Task: estimate the PET-OMAD-S (machine-learned potential) result for SnPbSSe (space group R3m).
Answer: bulk modulus 52 GPa

Q: What does r2SCAN meta-GGA give for HfSnSe4 (space group Cmmm)?
A: The density of states within about 0.2 eV of the Fermi level is 0.151 states/eV per atom.

Q: What does DFT (PBE) give for Si2CGe (space group P3m1) (+4.5% shear strain between [11-20] and [1-100])?
A: The mean distance to the nearest neighbour is 2.052 Å, the shortest distance from C to its first shell of neighbours is 1.900 Å and the longest distance from C to its first shell of neighbours is 2.117 Å.

Q: What does GW (G0W0 from PBEsol) give for AlSb (space group F-43m) (+1.6% uniaxial strain along [110], other dimensions held)?
A: The computed band gap is 1.59 eV.
Measurements on unstrained AlSb (F-43m) find a band gap of 1.58 eV (indirect).

Q: What does DFT (PBE) give for MgZn3O4 (space group Cm) (-4.5% biaxial strain in the (100) plane, other dimensions held)?
A: The electron effective mass is 0.23 m_e.

Task: estimate the r2SCAN meta-GGA result for a 2D sheet of zirconium(IV) molybdate (remark: doubtful: it includes the strain energy of another functional's geometry).
Answer: formation energy -2.52 eV/atom

Q: What does DFT-LDA give for CoNiSi4 (space group C2/m) (+3% biaxial strain in the (001) plane, other dimensions held) (remark: doubtful: the average over energy may be far from the value at the Fermi level itself, and can even change the other way)?
A: The density of states within about 0.4 eV of the Fermi level is 0.212 states/eV per atom.

Q: What does PET-OMat-S (machine-learned potential) give for nickel monoaluminide (space group P-6m2)?
A: The lowest optical phonon at the zone centre (negative if imaginary) is 226.3 cm⁻¹.